First-principles data

[scalar-relativistic r2SCAN] isolated neutral Ga–Ir diatomic system, lowest electronic state found, unrestricted calculation: ⟨S²⟩ at 0.8 Å = 0.00, ⟨S²⟩ at 0.9 Å = 0.00, ⟨S²⟩ at 1 Å = 0.00, ⟨S²⟩ at 1.1 Å = 0.00, ⟨S²⟩ at 1.2 Å = 0.00, ⟨S²⟩ at 1.3 Å = 0.01
[r2SCAN ΔSCF on r2SCAN+rVV10 geometries] bare monoclinic ZrO2(-111), O atom (bonded to Mo) of intact adsorbed MoO2Cl2, coverage 0.75 per nm² (remark: its lab check passed, but had no case like this; at best metastable, as a reacted form is lower): binding energy E_b of the oxygen 1s level with respect to the vacuum level of the surface without adsorbates (calibrated to one measured line) = 535.91 eV, ΔE_B(O 1s) relative to the substrate line = 0.76 eV, initial-state term of ΔE_B(O 1s) relative to the substrate line = 0.96 eV, final-state term of ΔE_B(O 1s) relative to the substrate peak = -0.20 eV
[TASK on r2SCAN geometries] 3C-SiC (space group F-43m) doped with 1.5×10²¹ cm⁻³ B occupying 3.12% of the Si sites, periodic neutral impurities, r2SCAN lattice of the undoped host, spin-orbit coupling neglected (remark: the same calculation in HSE06 missed its lab check): m_opt (pristine host, rigid-band model, equal hole density) = 0.675 m_e, unscreened plasma energy of the undoped host in the rigid-band approximation at the same hole concentration = 1.76 eV
[CCSD(T)//PBE0-D3(BJ)] the gas-phase reaction BBr3(NH2Me) → BBr3 + MeNH2: enthalpy of bond dissociation at 298 K = 140.9 kJ mol⁻¹